* Ga5N3O3 (Pmm2): LDA calculated band gap 1.74 eV
* Ni2GaGe (P63/mmc): MACE-MPA-0 (machine-learned potential) volume 13.4 Å³ per atom
* Cd1 O3 Zn2 (Immm): SCAN+rVV10 calculated lowest direct band-gap energy E_dir 1.244 eV
* antiperovskite Li3OI: PBEsol density 3.935 g/cm3, mean nearest-neighbour distance 2.222 Å, unit-cell edge length a 4.103 Å, average distance from the Li site to its 2 nearest neighbors 2.052 Å
* Al3 As2 Ga1 N1 P1 (Cm): r2SCAN density 3.870 g/cm3, mean nearest-neighbour distance 2.155 Å, unit-cell edge length a 7.480 Å, cell length b 7.482 Å, cell length c 5.298 Å, lattice angle β of the conventional cell 90.15 deg
* Mo8Pd (I4/mmm): MACE-MPA-0 (machine-learned potential) B0 264 GPa
* half-Heusler TiNiSi: PBEsol C44 108.8 GPa, Hill-averaged Poisson ratio 0.254, longitudinal wave velocity of the polycrystalline aggregate 7.554 km s⁻¹, polycrystalline transverse sound velocity 4.336 km s⁻¹, Debye characteristic temperature from elastic data 595.0 K
* Ge1 O4 Si1 (Pmmm): PET-MAD-S 1.6 (machine-learned potential) volume 8.6 Å³ per atom
* AgPdH3 (P63/mmc), on the lattice of KPdH3: LDA (remark: without LO-TO splitting) top zone-centre optical mode 1423 cm-1
* TiAgAl3 (P3m1): EAM (force field) wavenumber of the lowest-lying optical phonon at the Brillouin zone centre (negative if imaginary) 67.57 cm-1
* Ag2 Cd1 Se1 Si1 Te3 (Cm), -2.4% biaxial strain in the (100) plane: HSE06 longest Si bond length in the first coordination shell 2.535 Å, (100) out-of-plane strain 2.075 %
* TiAl5 (Amm2): PET-OMAD-S (machine-learned potential) E_f -0.14 eV atom⁻¹
* WCo5 (P-62m): PET-OMat-S (machine-learned potential) (remark: without LO-TO splitting) top zone-centre optical mode 265 cm-1
* Fe3 V1 (Pm-3m), -0.5% uniaxial strain along [111]: PBEsol (remark: doubtful) wavenumber of the lowest-lying optical phonon at the Brillouin zone centre (negative if imaginary) 218.2 cm-1
* Au1 Mo1 Nb1 Ta1 (F-43m): MACE-MPA-0 (machine-learned potential) E_f 0.06 eV atom⁻¹
* MgSnCu3Ag (R3m): HSE06 density of electronic states g(E) within roughly 0.2 eV on either side of the Fermi level 0.124 states/eV per atom